Calculated properties

Compound, Symmetry, Method, Remark, Net magnetic moment [μB/atom]
Mn₂GaO₆, "P4₂/mnm, No. 136", r2SCAN, -, 0.0
Rb2AcF5, Cmcm, PBE0, -, 0.0
MgIr₂Be₂, "P4/mbm, No. 127", r2SCAN, -, 0.0
Rb₅Ti₂₄Cl₂₉, "C2/m, No. 12", r²SCAN+rVV10, -, 0.0
K₂Ge₂O₅, "P2₁/c, No. 14", r2SCAN, -, 0.0
ZnMnTeO₆, "P321, No. 150", r²SCAN+U, -, 0.0
Cs₃Ta₈Te₄Se₆S₆, "P-6m2, No. 187", r2SCAN, the magnetic order is undecided, 0.0
FeNi₅Rh₂, "I4/mmm, No. 139", r2SCAN, -, 1.1